We ran DFT-r2SCAN on Zn2SnO4 (P4122) with W on 6.25% of the Sn sites (7.7×10²⁰ cm⁻³) (periodic array of neutral dopants, at the undoped r2SCAN lattice, no spin-orbit coupling) (remark: the same calculation in HSE06 missed its lab check; dopant states pin the Fermi level, so the carrier count is an estimate) and found that its optical effective mass along c (undoped host with as many electrons in rigid bands) is 0.394 m_e and its optical effective mass perpendicular to c (undoped host with as many electrons in rigid bands) is 0.388 m_e.
When the surface reaction SiH<sub>3</sub>CH<sub>3</sub>(ads) → SiH<sub>2</sub>CH<sub>3</sub>(ads) + H(ads) on CoSi(100) (Co/Si termination, Co precoverage 20.5 nm⁻²) (surface cell area 1.17 nm²) is calculated with optB88-vdW//rev-vdW-DF2 (remark: the same calculation in rev-vdW-DF2 missed its lab check on clean surfaces' barriers; only an estimate, as no saddle converged), the energy of the transition state relative to the gas-phase reactant is -1.88 eV and the energy of the transition state less that on the clean surface, both relative to the gas is -1.00 eV.
When gaseous SeCl2 (name: selenium dichloride) is calculated with binary-encounter-Bethe (BEB) theory on G0W0 levels//ωB97X-D3(BJ) (remark: this method missed its lab check), the peak total electron-impact ionization cross section is 11.1 Å².
We ran G0W0@ωB97X-D3(BJ)//ωB97X-D3(BJ) on gaseous NbCl5(thf) (name: pentachloro(tetrahydrofuran)niobium) (remark: not checked against measurements) and found that its binding energy of occupied level 7 (counted from the highest, with levels of like energy grouped) is 13.0 eV, its binding energy of occupied level 8 (counted from the highest, with levels of like energy grouped) is 13.0 eV, its binding energy of occupied level 9 (counted from the highest, with levels of like energy grouped) is 13.0 eV, its binding energy of occupied level 10 (counted from the highest, with levels of like energy grouped) is 13.1 eV, its binding energy of occupied level 11 (counted from the highest, with levels of like energy grouped) is 13.4 eV and its binding energy of occupied level 12 (counted from the highest, with levels of like energy grouped) is 13.4 eV.
When an N atom (bonded to 2 H and N, and to Zn of the surface; donating an H bond to O; one of 2 alike) of intact adsorbed N2H4 on hydroxylated (0001) surface of wurtzite ZnO with 5.6 bridging OH groups per nm² (surface coverage 0.92 nm⁻²) is calculated with r²SCAN+rVV10 (remark: the slab has an unscreened polarization field; a bond of the surface opens), the shortest bond length N-H is 1.02 Å, the longest bond length N-H is 1.06 Å, the bond length N-N is 1.46 Å, the bond length N-Zn (to the surface) is 2.16 Å, the hydrogen-bond length from H to its acceptor (donated to O) is 1.67 Å and the height above the adsorbate-free surface's top heavy atom is 0.6 Å.
When the band of the O-H stretch of hydrogen-bonded OH bonded to two Hf (the highest in wavenumber of 3 such; one mode per cell) at the reacting site after the step O-H* + TaCl5 → O-TaCl4* + HCl on HfO<sub>2</sub>(-111) (monoclinic, hydroxylated, terminal OH 2.3/nm², bridging OH 2.3/nm²) (cell area 1.3 nm²) is calculated with r²SCAN+rVV10 (remark: the product may have lower forms), the mean length of the stretching bonds is 0.979 Å, the Cartesian force constant between the bond's two atoms (along the bond) is 39.3 eV/Å² and the hydrogen-bond length from H to Cl is 2.00 Å.
When an ordered monolayer of C6H6O (R-OH → RO* + ½ H2, R = phenyl) on bare Ta(110) (5.21 molecules per nm², 2 per cell) is calculated with rev-vdW-DF2, the mean number of bonds to the surface is 3 per molecule and the mean bond length from the molecule's O to the surface's Ta is 2.26 Å.
We ran DFT-r2SCAN on C on As's site next to O on As's site in zinc-blende AlAs in F-43m (charge 0, Cs symmetry, local vibrational mode: the 8th highest of 12 found about its light atoms, in a phonon gap) (remark: further local modes may be missing) and found that its share of the mode's kinetic energy (on an Al 1.95 Å from the defect's C) is 0.19, its share of the mode's kinetic energy (on an Al 2.05 Å from the defect's C) is 0.11, its share of the mode's kinetic energy (on the defect's O) is 0.09, its share of the mode's kinetic energy (on the defect's C) is 0.09, its share of the mode's kinetic energy (on an Al 2.04 Å from the defect's C, the higher in share of 2 such) is 0.08 and its share of the mode's kinetic energy (on an Al 2.04 Å from the defect's C, the lower in share of 2 such) is 0.08.
When the reaction SiH3Cl* → SiH2Cl* + H* on Si-terminated tetragonal MoSi2(112) precovered with 1.8 C6H6 per nm² (1.65 nm² cell) is calculated with RPBE//rev-vdW-DF2 (remark: not checked against measurements; an adsorbed state may be short-lived), the reaction energy (each species adsorbed separately) is -0.66 eV.
When Tc on Zr's site in monoclinic ZrO2 in P21/c (charge 0, spin 3/2, about C1 symmetry, nucleus: Zr with 7 O at 2.06 to 2.29 Å, 3.36 Å from the atom with the most spin) is calculated with r²SCAN on HSE06 geometries (remark: not checked against measurements), the quadrupole coupling eQVzz/h of ⁹¹Zr is -27.0 MHz.
We ran optB88-vdW on rev-vdW-DF2 geometries on an ordered monolayer of the alcohol C12H26O (R-OH → RO* + H*, R = dodecyl, H* on a surface anion) on bare rutile SnO<sub>2</sub>(110) (coverage 3.11 molecules nm⁻², 2 per surface cell) (remark: not checked against measurements; sensitive to the slab's thickness) and found that its reaction energy per molecule (from the uncoated surface and the gas, negative if favourable) is -3.09 eV.
We ran DFT-PBEsol on ZrO<sub>2</sub> + 3.12 at.% La + 3.12 at.% V (cation basis), orthorhombic Pbca, antipolar (σ = 0, single SQS configuration, Zr<sub>30</sub>LaVO<sub>64</sub>) (remark: not checked against measurements) and found that its calculated band gap (counting any defect levels) is 1.8 eV.